Simulation summary

PET-OMat-S (machine-learned potential) gives the point defect Mn_Co in CoSi (P21/c) (substituted fraction x = 1/16) a substitution energy of 0.42 eV. rev-vdW-DF2 gives the point defect Se_S in LuSBr (Pmmn) (substituted fraction x = 1/8) (remark: doubtful: it includes the strain energy of another functional's geometry) a substitution energy of 0.79 eV. DFT-PBEsol predicts that a vanadium-for-niobium substitution in NbB2 (P-3m1) (substituted fraction x = 1/18) has a substitution energy of 0.26 eV. DFT-HSE06 gives the point defect Na_Nb in NbPt2 (Immm) (substituted fraction x = 1/9) (remark: doubtful) a substitution energy of 3.45 eV.